Relaxed structures from a DFT study of SiHCl2 adsorbed on Ni-terminated δ-Ni2Si(100) (axes b < a < c) precovered with 22.9 Ni per nm²

They can include metastable forms and reference structures, such as a clean host or a free molecule. Learned potentials proposed many of the starting structures, and made any amorphous part.

A slab (Cl2HNi72Si25, net moment 9.4 μB), relaxed in rev-vdW-DF2 with the first 32 atoms held:
100
Lattice="10.2355 0 0 -0.551 10.2207 0 0 0 25" pbc="T T F"
Ni 0.311 1.679 6
Ni 7.85 4.234 6
Ni 5.154 6.789 6
Ni 2.457 9.344 6
Ni 4.737 0.949 6.646
Ni 2.041 3.504 6.646
Ni 9.58 6.059 6.646
Ni 6.883 8.614 6.646
Si 9.008 0.055 6.872
Si 6.311 2.61 6.872
Si 3.615 5.165 6.872
Si 0.918 7.72 6.872
Si 2.542 1.332 7.232
Si -0.155 3.887 7.232
Si 7.384 6.443 7.232
Si 4.687 8.998 7.232
Ni 8.507 2.226 7.459
Ni 5.81 4.782 7.459
Ni 3.114 7.337 7.459
Ni 0.417 9.892 7.459
Ni 6.777 0.401 8.104
Ni 4.081 2.956 8.104
Ni 1.384 5.511 8.104
Ni 8.923 8.067 8.104
Ni 0.762 2.154 8.508
Ni 8.3 4.709 8.508
Ni 5.604 7.264 8.508
Ni 2.907 9.819 8.508
Ni 9.268 0.329 9.154
Ni 6.571 2.884 9.154
Ni 3.874 5.439 9.154
Ni 1.178 7.994 9.154
Si 4.975 1.218 9.378
Si 2.296 3.75 9.37
Si 9.805 6.323 9.374
Si 7.138 8.858 9.389
Si 8.771 2.49 9.712
Si 6.074 5.061 9.741
Si 3.367 7.627 9.692
Si 0.683 10.165 9.76
Ni 0.112 4.161 9.994
Ni 4.953 9.285 9.997
Ni 2.78 1.576 10.081
Ni 7.606 6.676 10.103
Ni 4.529 3.411 10.542
Ni 9.363 8.529 10.531
Ni 7.22 0.889 10.577
Ni 1.837 5.999 10.553
Ni 0.308 1.752 10.979
Ni 7.953 4.2 10.967
Ni 5.096 6.912 10.967
Ni 2.549 9.329 10.995
Ni 4.73 0.973 11.671
Ni 2.061 3.487 11.654
Ni 9.537 6.059 11.654
Ni 6.888 8.551 11.673
Si 3.634 5.199 11.825
Si 9.014 0.051 11.862
Si 6.334 2.647 11.925
Si 0.936 7.724 11.864
Ni 5.925 4.933 12.116
Ni 0.514 9.981 12.239
Ni 8.522 2.208 12.418
Si -0.124 3.901 12.367
Si 4.707 9.026 12.369
Ni 3.105 7.352 12.511
Si 2.663 1.454 12.584
Si 7.529 6.559 12.776
Ni 9.117 8.252 12.945
Ni 6.841 0.431 12.987
Ni 4.279 3.171 13.005
Ni 1.414 5.572 12.96
Ni 0.57 1.938 13.498
Ni 8.103 4.462 13.492
Ni 5.405 7.056 13.502
Ni 2.723 9.621 13.533
Ni 9.174 0.228 14.132
Ni 3.664 5.367 14.072
Ni 1.111 7.857 14.127
Ni 6.534 2.692 14.182
Ni 7.089 8.688 14.24
Ni 4.851 1.14 14.311
Ni 2.175 3.614 14.268
Ni 9.622 6.244 14.252
Ni 5.937 4.864 14.517
Ni -0.025 4.063 14.678
Ni 4.874 9.178 14.661
Ni 0.588 10.038 14.726
Ni 2.671 1.476 14.884
Ni 8.717 2.379 14.882
Ni 7.465 6.539 15.138
Ni 3.274 7.551 15.07
Ni 7.072 0.628 15.302
Ni 1.558 5.781 15.285
Ni 9.225 8.355 15.3
Ni 4.322 3.309 15.398
Si 4.955 6.338 15.861
H 3.742 7.406 16.541
Cl 6.517 7.039 17.246
Cl 4.299 4.597 17.268

A slab (Cl2HNi72Si25, net moment 9.4 μB), relaxed in rev-vdW-DF2 with the first 32 atoms held:
100
Lattice="10.2355 0 0 -0.551 10.2207 0 0 0 25" pbc="T T F"
Ni 0.311 1.679 6
Ni 7.85 4.234 6
Ni 5.154 6.789 6
Ni 2.457 9.344 6
Ni 4.737 0.949 6.646
Ni 2.041 3.504 6.646
Ni 9.58 6.059 6.646
Ni 6.883 8.614 6.646
Si 9.008 0.055 6.872
Si 6.311 2.61 6.872
Si 3.615 5.165 6.872
Si 0.918 7.72 6.872
Si 2.542 1.332 7.232
Si -0.155 3.887 7.232
Si 7.384 6.443 7.232
Si 4.687 8.998 7.232
Ni 8.507 2.226 7.459
Ni 5.81 4.782 7.459
Ni 3.114 7.337 7.459
Ni 0.417 9.892 7.459
Ni 6.777 0.401 8.104
Ni 4.081 2.956 8.104
Ni 1.384 5.511 8.104
Ni 8.923 8.067 8.104
Ni 0.762 2.154 8.508
Ni 8.3 4.709 8.508
Ni 5.604 7.264 8.508
Ni 2.907 9.819 8.508
Ni 9.268 0.329 9.154
Ni 6.571 2.884 9.154
Ni 3.874 5.439 9.154
Ni 1.178 7.994 9.154
Si 4.966 1.217 9.389
Si 2.293 3.743 9.374
Si 9.811 6.327 9.371
Si 7.139 8.866 9.378
Si 8.756 2.504 9.711
Si 3.389 7.606 9.691
Si 0.682 10.171 9.742
Si 6.069 5.062 9.761
Ni 0.105 4.169 9.993
Ni 4.96 9.279 9.997
Ni 2.762 1.566 10.104
Ni 7.615 6.693 10.083
Ni 4.518 3.421 10.531
Ni 9.353 8.538 10.542
Ni 7.24 0.87 10.577
Ni 1.846 5.991 10.555
Ni 0.271 1.781 10.967
Ni 7.925 4.234 10.979
Ni 5.131 6.881 10.996
Ni 2.582 9.292 10.968
Ni 4.673 0.951 11.673
Ni 2.043 3.462 11.654
Ni 9.561 6.079 11.655
Ni 6.907 8.608 11.671
Si 0.951 7.741 11.83
Si 9.044 0.079 11.923
Si 6.307 2.616 11.863
Si 3.618 5.184 11.866
Ni 0.562 10.016 12.116
Ni 5.895 4.884 12.236
Ni 8.487 2.239 12.419
Si -0.143 3.918 12.366
Si 4.713 9.019 12.368
Ni 3.128 7.329 12.516
Si 7.5 6.572 12.589
Si 2.651 1.484 12.777
Ni 4.256 3.162 12.946
Ni 6.803 0.466 12.987
Ni 1.441 5.545 12.961
Ni 9.129 8.278 13.006
Ni 0.525 1.943 13.492
Ni 8.094 4.506 13.498
Ni 5.414 7.069 13.533
Ni 2.708 9.61 13.504
Ni 6.476 2.784 14.132
Ni 3.739 5.366 14.13
Ni 1.118 7.78 14.076
Ni 9.076 0.282 14.179
Ni 4.8 1.16 14.24
Ni 2.223 3.556 14.253
Ni 9.68 6.201 14.268
Ni 7.068 8.736 14.31
Ni 0.489 10.022 14.518
Ni 0.013 4.028 14.676
Ni 5.946 4.96 14.723
Ni 4.858 9.193 14.659
Ni 8.648 2.444 14.883
Ni 7.519 6.577 14.889
Ni 2.635 1.417 15.14
Ni 3.319 7.51 15.077
Ni 6.989 0.706 15.301
Ni 4.352 3.273 15.301
Ni 1.642 5.7 15.286
Ni 9.26 8.327 15.401
Si 2.026 9.134 15.858
H 3.15 7.99 16.546
Cl 3.187 0.513 17.251
Cl 0.312 8.384 17.267

A slab (Cl2HNi72Si25, net moment 8.5 μB), relaxed in rev-vdW-DF2 with the first 32 atoms held:
100
Lattice="10.2355 0 0 -0.551 10.2207 0 0 0 25" pbc="T T F"
Ni 0.311 1.679 6
Ni 7.85 4.234 6
Ni 5.154 6.789 6
Ni 2.457 9.344 6
Ni 4.737 0.949 6.646
Ni 2.041 3.504 6.646
Ni 9.58 6.059 6.646
Ni 6.883 8.614 6.646
Si 9.008 0.055 6.872
Si 6.311 2.61 6.872
Si 3.615 5.165 6.872
Si 0.918 7.72 6.872
Si 2.542 1.332 7.232
Si -0.155 3.887 7.232
Si 7.384 6.443 7.232
Si 4.687 8.998 7.232
Ni 8.507 2.226 7.459
Ni 5.81 4.782 7.459
Ni 3.114 7.337 7.459
Ni 0.417 9.892 7.459
Ni 6.777 0.401 8.104
Ni 4.081 2.956 8.104
Ni 1.384 5.511 8.104
Ni 8.923 8.067 8.104
Ni 0.762 2.154 8.508
Ni 8.3 4.709 8.508
Ni 5.604 7.264 8.508
Ni 2.907 9.819 8.508
Ni 9.268 0.329 9.154
Ni 6.571 2.884 9.154
Ni 3.874 5.439 9.154
Ni 1.178 7.994 9.154
Si 2.281 3.757 9.35
Si 4.979 1.207 9.368
Si 9.822 6.315 9.365
Si 7.129 8.872 9.368
Si 8.764 2.5 9.746
Si 6.066 5.055 9.748
Si 3.373 7.609 9.742
Si 0.677 10.162 9.748
Ni 2.787 1.588 10.034
Ni 0.089 4.147 10.031
Ni 7.63 6.704 10.03
Ni 4.937 9.261 10.024
Ni 7.224 0.869 10.549
Ni 4.52 3.421 10.546
Ni 1.827 5.98 10.536
Ni 9.364 8.538 10.546
Ni 0.34 1.712 10.964
Ni 7.877 4.271 10.971
Ni 5.177 6.825 10.973
Ni 2.501 9.368 10.976
Ni 2.026 3.489 11.625
Ni 9.568 6.041 11.646
Ni 4.72 0.943 11.651
Ni 6.873 8.602 11.652
Si 9.016 0.062 11.883
Si 6.315 2.617 11.868
Si 3.608 5.162 11.865
Si 0.924 7.721 11.862
Ni 8.546 2.272 12.312
Ni 5.845 4.829 12.323
Ni 3.151 7.372 12.346
Ni 0.467 9.936 12.302
Si 4.74 9.06 12.45
Si 2.611 1.417 12.504
Si -0.079 3.955 12.503
Si 7.447 6.506 12.467
Ni 6.881 0.51 12.964
Ni 4.21 3.084 12.992
Ni 1.49 5.639 12.967
Ni 9.035 8.184 12.96
Ni 0.552 1.93 13.477
Ni 8.106 4.503 13.488
Ni 5.418 7.071 13.49
Ni 2.712 9.622 13.496
Ni 9.175 0.227 14.143
Ni 6.472 2.788 14.117
Ni 3.78 5.359 14.094
Ni 1.094 7.888 14.112
Ni 2.167 3.632 14.166
Ni 9.716 6.204 14.243
Ni 4.87 1.103 14.262
Ni 7.035 8.764 14.289
Ni 2.684 1.476 14.818
Ni 8.661 2.399 14.774
Ni -0.023 4.041 14.814
Ni 5.972 4.957 14.772
Ni 7.534 6.594 14.774
Ni 3.282 7.524 14.805
Ni 4.841 9.162 14.756
Ni 0.584 10.053 14.773
Ni 7.038 0.699 15.285
Ni 9.216 8.336 15.286
Ni 4.355 3.248 15.386
Ni 1.638 5.836 15.372
Si 2.304 3.958 16.355
H 2.044 5.554 16.872
Cl 4.204 3.836 17.545
Cl 1.041 2.917 17.656

A slab (Cl2HNi72Si25, net moment 9.5 μB), relaxed in rev-vdW-DF2 with the first 32 atoms held:
100
Lattice="10.2355 0 0 -0.551 10.2207 0 0 0 25" pbc="T T F"
Ni 0.311 1.679 6
Ni 7.85 4.234 6
Ni 5.154 6.789 6
Ni 2.457 9.344 6
Ni 4.737 0.949 6.646
Ni 2.041 3.504 6.646
Ni 9.58 6.059 6.646
Ni 6.883 8.614 6.646
Si 9.008 0.055 6.872
Si 6.311 2.61 6.872
Si 3.615 5.165 6.872
Si 0.918 7.72 6.872
Si 2.542 1.332 7.232
Si -0.155 3.887 7.232
Si 7.384 6.443 7.232
Si 4.687 8.998 7.232
Ni 8.507 2.226 7.459
Ni 5.81 4.782 7.459
Ni 3.114 7.337 7.459
Ni 0.417 9.892 7.459
Ni 6.777 0.401 8.104
Ni 4.081 2.956 8.104
Ni 1.384 5.511 8.104
Ni 8.923 8.067 8.104
Ni 0.762 2.154 8.508
Ni 8.3 4.709 8.508
Ni 5.604 7.264 8.508
Ni 2.907 9.819 8.508
Ni 9.268 0.329 9.154
Ni 6.571 2.884 9.154
Ni 3.874 5.439 9.154
Ni 1.178 7.994 9.154
Si 4.966 1.216 9.373
Si 2.301 3.748 9.371
Si 9.814 6.335 9.374
Si 7.14 8.863 9.379
Si 8.766 2.509 9.678
Si 3.373 7.606 9.707
Si 6.077 5.058 9.756
Si 0.677 10.169 9.759
Ni 0.115 4.174 9.968
Ni 4.954 9.278 9.994
Ni 2.763 1.563 10.098
Ni 7.616 6.688 10.088
Ni 4.52 3.417 10.529
Ni 7.25 0.891 10.575
Ni 1.829 6.006 10.573
Ni 9.374 8.533 10.552
Ni 0.238 1.787 10.982
Ni 7.953 4.19 10.988
Ni 5.13 6.879 10.977
Ni 2.551 9.302 10.981
Ni 4.699 0.952 11.645
Ni 2.05 3.451 11.641
Ni 9.562 6.08 11.651
Ni 6.892 8.593 11.66
Si 9.021 0.089 11.904
Si 6.342 2.615 11.885
Si 3.613 5.163 11.879
Si 0.935 7.745 11.961
Ni 5.909 4.888 12.181
Ni 0.535 10.037 12.17
Si -0.14 3.89 12.295
Ni 3.116 7.314 12.445
Si 4.693 9.012 12.371
Ni 8.5 2.227 12.581
Si 7.505 6.567 12.62
Si 2.688 1.46 12.763
Ni 6.798 0.437 12.974
Ni 4.302 3.151 12.951
Ni 1.429 5.543 13.006
Ni 9.109 8.302 12.985
Ni 0.54 1.894 13.534
Ni 8.065 4.487 13.511
Ni 5.388 7.027 13.5
Ni 2.66 9.558 13.523
Ni 3.722 5.322 14.148
Ni 9.065 0.242 14.172
Ni 4.755 1.106 14.223
Ni 6.502 2.697 14.161
Ni 2.246 3.514 14.168
Ni 9.613 6.254 14.229
Ni 1.1 7.771 14.238
Ni 7.004 8.691 14.278
Ni -0.038 4.092 14.551
Ni 0.496 9.95 14.624
Ni 5.922 4.876 14.663
Ni 4.786 9.141 14.678
Ni 7.444 6.532 14.927
Ni 3.279 7.457 14.911
Ni 8.668 2.383 15.1
Ni 2.646 1.305 15.22
Ni 6.94 0.621 15.298
Ni 4.368 3.193 15.31
Ni 9.135 8.325 15.328
Ni 1.621 5.646 15.405
Si 0.952 2.588 15.886
H 2.003 1.512 16.658
Cl 9.498 1.979 17.206
Cl 1.543 4.375 17.279

A slab (Cl2HNi72Si25, net moment 8.9 μB), relaxed in rev-vdW-DF2 with the first 32 atoms held:
100
Lattice="10.2355 0 0 -0.551 10.2207 0 0 0 25" pbc="T T F"
Ni 0.311 1.679 6
Ni 7.85 4.234 6
Ni 5.154 6.789 6
Ni 2.457 9.344 6
Ni 4.737 0.949 6.646
Ni 2.041 3.504 6.646
Ni 9.58 6.059 6.646
Ni 6.883 8.614 6.646
Si 9.008 0.055 6.872
Si 6.311 2.61 6.872
Si 3.615 5.165 6.872
Si 0.918 7.72 6.872
Si 2.542 1.332 7.232
Si -0.155 3.887 7.232
Si 7.384 6.443 7.232
Si 4.687 8.998 7.232
Ni 8.507 2.226 7.459
Ni 5.81 4.782 7.459
Ni 3.114 7.337 7.459
Ni 0.417 9.892 7.459
Ni 6.777 0.401 8.104
Ni 4.081 2.956 8.104
Ni 1.384 5.511 8.104
Ni 8.923 8.067 8.104
Ni 0.762 2.154 8.508
Ni 8.3 4.709 8.508
Ni 5.604 7.264 8.508
Ni 2.907 9.819 8.508
Ni 9.268 0.329 9.154
Ni 6.571 2.884 9.154
Ni 3.874 5.439 9.154
Ni 1.178 7.994 9.154
Si 4.979 1.197 9.366
Si 2.278 3.761 9.355
Si 9.831 6.316 9.37
Si 7.124 8.874 9.361
Si 6.074 5.062 9.712
Si 0.67 10.165 9.742
Si 8.761 2.502 9.754
Si 3.377 7.603 9.755
Ni 2.788 1.594 10.023
Ni 0.087 4.145 10.038
Ni 7.642 6.713 10.009
Ni 4.928 9.244 10.048
Ni 7.229 0.842 10.541
Ni 4.511 3.452 10.532
Ni 1.828 5.98 10.548
Ni 9.37 8.539 10.56
Ni 0.337 1.706 10.984
Ni 7.848 4.298 10.974
Ni 5.219 6.772 10.992
Ni 2.471 9.381 10.971
Ni 4.721 0.921 11.645
Ni 2.032 3.499 11.635
Ni 6.872 8.614 11.645
Si 6.301 2.617 11.741
Ni 9.585 6.043 11.655
Si 9.01 0.067 11.903
Si 3.637 5.163 11.888
Si 0.929 7.724 11.895
Ni 8.524 2.289 12.311
Ni 3.176 7.382 12.284
Ni 0.439 9.919 12.337
Si 2.574 1.378 12.442
Si 7.423 6.488 12.394
Si -0.075 3.948 12.481
Ni 5.844 4.787 12.486
Si 4.765 9.066 12.504
Ni 4.159 3.032 12.945
Ni 6.896 0.536 12.986
Ni 1.526 5.634 12.965
Ni 9.014 8.157 12.976
Ni 0.536 1.943 13.506
Ni 8.15 4.532 13.473
Ni 5.422 7.05 13.515
Ni 2.706 9.597 13.488
Ni 6.463 2.813 13.977
Ni 3.841 5.285 14.136
Ni 9.15 0.254 14.154
Ni 4.863 1.061 14.227
Ni 2.171 3.642 14.235
Ni 1.097 7.895 14.156
Ni 9.77 6.201 14.297
Ni 7.009 8.783 14.258
Ni 2.665 1.469 14.74
Ni 7.569 6.626 14.681
Ni 3.292 7.463 14.749
Ni 8.607 2.439 14.813
Ni -0.007 4.024 14.793
Ni 4.819 9.128 14.799
Ni 0.561 10.059 14.793
Ni 6.04 4.956 15
Ni 4.305 3.181 15.34
Ni 1.703 5.761 15.294
Ni 9.184 8.365 15.288
Ni 7.024 0.685 15.386
Si 6.301 2.76 16.222
H 4.712 2.835 16.83
Cl 6.99 4.543 17.238
Cl 6.818 1.151 17.639

A slab (Ni72Si24, net moment 10.7 μB), relaxed in rev-vdW-DF2 with the first 32 atoms held:
96
Lattice="10.2355 0 0 -0.551 10.2207 0 0 0 25" pbc="T T F"
Ni 0.311 1.679 6
Ni 7.85 4.234 6
Ni 5.154 6.789 6
Ni 2.457 9.344 6
Ni 4.737 0.949 6.646
Ni 2.041 3.504 6.646
Ni 9.58 6.059 6.646
Ni 6.883 8.614 6.646
Si 9.008 0.055 6.872
Si 6.311 2.61 6.872
Si 3.615 5.165 6.872
Si 0.918 7.72 6.872
Si 2.542 1.332 7.232
Si -0.155 3.887 7.232
Si 7.384 6.443 7.232
Si 4.687 8.998 7.232
Ni 8.507 2.226 7.459
Ni 5.81 4.782 7.459
Ni 3.114 7.337 7.459
Ni 0.417 9.892 7.459
Ni 6.777 0.401 8.104
Ni 4.081 2.956 8.104
Ni 1.384 5.511 8.104
Ni 8.923 8.067 8.104
Ni 0.762 2.154 8.508
Ni 8.3 4.709 8.508
Ni 5.604 7.264 8.508
Ni 2.907 9.819 8.508
Ni 9.268 0.329 9.154
Ni 6.571 2.884 9.154
Ni 3.874 5.439 9.154
Ni 1.178 7.994 9.154
Si 4.981 1.206 9.36
Si 2.284 3.761 9.36
Si 9.823 6.316 9.36
Si 7.127 8.871 9.36
Si 8.765 2.498 9.743
Si 6.068 5.053 9.744
Si 3.371 7.609 9.743
Si 0.675 10.164 9.743
Ni 2.788 1.592 10.021
Ni 0.092 4.148 10.021
Ni 7.63 6.703 10.021
Ni 4.934 9.258 10.02
Ni 7.221 0.87 10.547
Ni 4.524 3.424 10.547
Ni 1.828 5.98 10.548
Ni 9.367 8.535 10.547
Ni 0.339 1.708 10.98
Ni 7.879 4.263 10.98
Ni 5.181 6.819 10.98
Ni 2.485 9.374 10.98
Ni 4.726 0.938 11.642
Ni 2.03 3.492 11.642
Ni 9.568 6.048 11.643
Ni 6.872 8.602 11.642
Si 9.009 0.056 11.867
Si 6.313 2.611 11.867
Si 3.616 5.167 11.868
Si 0.92 7.722 11.867
Ni 8.538 2.26 12.337
Ni 5.842 4.815 12.334
Ni 3.145 7.37 12.337
Ni 0.449 9.925 12.336
Si 2.595 1.388 12.442
Si -0.103 3.942 12.441
Si 7.436 6.498 12.443
Si 4.739 9.053 12.441
Ni 6.876 0.505 12.96
Ni 4.18 3.061 12.96
Ni 1.482 5.615 12.961
Ni 9.022 8.171 12.961
Ni 0.587 1.969 13.493
Ni 8.126 4.525 13.493
Ni 5.429 7.081 13.493
Ni 2.732 9.635 13.493
Ni 9.197 0.254 14.12
Ni 6.5 2.81 14.12
Ni 3.804 5.365 14.121
Ni 1.107 7.92 14.121
Ni 4.902 1.124 14.285
Ni 2.207 3.678 14.286
Ni 9.744 6.234 14.286
Ni 7.048 8.789 14.286
Ni 2.712 1.512 14.752
Ni 8.696 2.427 14.796
Ni 0.016 4.067 14.75
Ni 6 4.982 14.795
Ni 7.554 6.622 14.754
Ni 3.303 7.537 14.796
Ni 4.857 9.178 14.75
Ni 0.606 10.092 14.796
Ni 7.077 0.718 15.281
Ni 4.381 3.273 15.282
Ni 1.684 5.828 15.281
Ni 9.222 8.383 15.282
